Computed values

gaseous C2F5CH2OH⁺, doublet, cation of: 2,2,3,3,3-pentafluoro-1-propanol by ωB97X-D3(BJ) => Hirshfeld spin population on the OH group 0.25, Hirshfeld spin population on the CH2 group 0.23, lowest Hirshfeld spin population on one C atom that bears no H 0.04, highest Hirshfeld spin population on one C atom that bears no H 0.28, min. Hirshfeld spin on one F atom 0.00, most positive spin population of an individual fluorine atom from Hirshfeld analysis 0.09